DFT results

## 4H-silicon carbide (P6_3mc), O-H pair (O_C–H_i), 4H polytype, charge +1, C1 symmetry, local vibrational mode: the 2nd highest of 4, a bend or wag of H across its bonds to Si and Si
PBEsol at r²SCAN's lattice results
remark: the structure may be metastable in r2SCAN
harmonic wavenumber: 1061 cm-1

## a single Al adatom on Ni(111)
transition-state theory on RPBE results
remark: the same calculation in r2SCAN+rVV10 missed its lab check on barriers; only a scale, as the barrier is under 3 kT
k_hop per path along the easiest direction (T = 25 °C): 2e+11 s⁻¹
k_hop per path along the easiest direction (T = 100 °C): 3.4e+11 s⁻¹
k_hop per path along the easiest direction (T = 250 °C): 6.3e+11 s⁻¹
k_hop per path along the easiest direction (T = 400 °C): 8.8e+11 s⁻¹

## beta-silicon nitride (P6_3/m), Cr at the Si position, neutral charge state, spin moment 2 μB, defect density 1×10²⁰ cm⁻³, orientationally averaged
PBEsol (partly with r²SCAN force constants) + T-matrix and Boltzmann transport results
remark: the same calculation in r2SCAN missed its lab check; leaves out scattering by the defect's spin or reorientation; this method makes the pure crystal's conductivity far too high
lattice thermal conductivity at 300 K with a boundary scattering length of 20 nm: 17.4 W m⁻¹ K⁻¹
lattice thermal conductivity at 300 K with a boundary scattering length of 100 nm: 33.6 W m⁻¹ K⁻¹
lattice thermal conductivity at 300 K with a boundary scattering length of 1000 nm: 58.6 W m⁻¹ K⁻¹

## β-Ga2O3 (C2/m) with substitutional Ti_Ga at a concentration of 3.2×10²¹ cm⁻³ (8.33% of Ga sites), neutral dopant in a periodic supercell, site coordinated by 6 O, undoped r2SCAN lattice parameters, without SOC
TASK on r²SCAN geometries results
remark: not checked against measurements
supercell magnetic moment per dopant atom: 1 Bohr magnetons
atom-resolved magnetic moment M(Ti): 0.93 Bohr magnetons
spin moment on the atoms adjacent to Ti: -0.09 Bohr magnetons

## aluminum phosphide (F-43m), coherent twin boundary on (111), rotation twin
LDA on r²SCAN geometries results
change in electron potential energy across the fault in the direction of the cation face: 0.030 eV

## OH-terminated m-HfO2(-111) (terminal OH: 2.3 nm⁻², bridging OH: 2.3 nm⁻²), O atom (bonded to H and C, and to Hf of the surface; donating an H bond to O) of intact adsorbed CF3COOH, coverage 0.76 × 10¹⁴ cm⁻²
HSE06 ΔSCF on r²SCAN+rVV10 geometries results
remark: not checked against measurements; at best metastable, as a reacted form is lower; a bond of the surface opens
O 1s CLS vs. gaseous CF3COOH (O site bonded to H and C): -3.72 eV

## Si(100) (2×1) reconstructed surface with every dimer atom capped by one Cl, reaction Cl* + SiH4 → H* + SiH3Cl, lateral cell area: 1.18 nm²
r²SCAN+rVV10 results
Si–Cl separation at the saddle point for the bond that forms: 2.45 Å
H–Si separation at the saddle point for the bond that forms: 1.62 Å
Cl–Si separation at the saddle point for the bond that breaks: 2.42 Å
Si–H separation at the saddle point for the bond that breaks: 1.71 Å
lower bound for the imaginary normal-mode frequency of the first-order saddle point: 322 cm-1
zero-point energy of the transition state less that of the separated reactants: 0.04 eV

## CH3CHC* dissociation to CH2CHC* + H* on the TiN(100) surface exposing both N and Ti
harmonic transition-state theory on optB88-vdW//rev-vdW-DF2 results
remark: the same calculation in rev-vdW-DF2 missed its lab check on barriers
log10 of the forward rate constant in s⁻¹ at 200 °C: 0.1
log10 of the forward rate constant in s⁻¹ at 300 °C: 2.2
log10 of the forward rate constant in s⁻¹ at 400 °C: 3.7
log10 of the reverse rate coefficient in s⁻¹ per surface site at 300 °C, for unit coverages of the reacting species: 8.5

## Ruddlesden-Popper-type Sr2TiO4 in which Sr is partly replaced by La and Na (1 and 1, respectively, per 4 formula units), lowest arrangement found, stress-free, space group Cm, the ideal Ruddlesden-Popper cell's axes a ≤ b, single domain at 0 K and fixed strain
DFT (PBEsol) results
remark: the same calculation in r2SCAN+rVV10 missed its lab check; the cell is polar, so this may be a frozen ferroelectric's response
secant permittivity along a between ±1 MV/cm: 68.7
electric-field-induced polarisation in the a direction at 1 MV/cm: 6.00 μC/cm²
energy stored per unit volume at 1 MV/cm in the a direction: 2.97 J/cm³

## solid SiF4, molecular crystal, space group I-43m, 1 formula unit per primitive cell, hypothetical packing copied from the Ge analogue
rev-vdW-DF2 results
remark: this method missed its lab check on differences between like compounds; this functional's sublimation energies depend on the pseudopotentials
sublimation energy excluding zero-point and thermal contributions: 31.0 kJ/mol
Δ_subH at 298 K: 26.2 kJ/mol
negative of the intermolecular lattice energy: 31.0 kJ/mol
single-molecule energy change on optimisation in vacuo from the solid-state geometry: 0.0 kJ/mol

## zinc-blende aluminum antimonide, H at the Sb position, 1×10²⁰ cm⁻³ defects in the -2 charge state, H displaced on relaxation into an interstitial–vacancy-like pair, without phonon–carrier scattering
HSE06 (partly with r²SCAN force constants) + T-matrix and Boltzmann transport results
remark: the same calculation in r2SCAN missed its lab check on dopants that give free carriers; the defect's scattering is probably a little low; from a small supercell, whose images affect the defect strongly; rough, as an atom is too loosely held to be harmonic
mean defect scattering rate of 0.5 THz phonons: 21 ns⁻¹
mean defect scattering rate of 1 THz phonons: 110 ns⁻¹
mean defect scattering rate of 1.5 THz phonons: 100 ns⁻¹
mean defect scattering rate of 2 THz phonons: 96 ns⁻¹
mean defect scattering rate of 3 THz phonons: 110 ns⁻¹

## GeLaPt (I4_1md), after r2SCAN structural relaxation
r²SCAN + Boltzmann transport with a constant mean free path results
remark: this method missed its lab check
ordinary Hall effect (OHE) coefficient in a weak a-axis magnetic field at 295 K (negative for electrons): 3.19 ×10⁻¹⁰ m³/C
295 K low-field ordinary Hall coefficient (B along c, electrons negative, holes positive): 0.008 ×10⁻¹⁰ m³/C
orientationally averaged weak-field ordinary Hall coefficient at 295 K: 2.13 ×10⁻¹⁰ m³/C